SnGe2Si3N8 [C2], neutral N vacancy (site 3 of 4), 28-atom cell | DFT-PBEsol | net spin magnetic moment per cell: 0.999 μ_B | largest local spin magnetic moment μ_spin: 0.189 μ_B